Simulation summary

DD-r2SCAN run on 4H-silicon carbide, B-B pair (B_Si–B_Si), lowest-energy structure taken separately for each charge (remark: the pair may not be bound; not checked against measurements) finished: lowest diagonal component of the elastic dipole tensor in its principal axes, for charge state -2 and a Fermi level at the valence band edge (positive if it swells the crystal) = -20.3 eV, intermediate principal value of the force dipole tensor (elastic dipole, positive for dilation of the crystal) in the -2 charge state, EF at the valence band top = -19.8 eV, elastic dipole tensor, max. principal value (q = -2, EF at VBM, > 0 for expansion) = -11.2 eV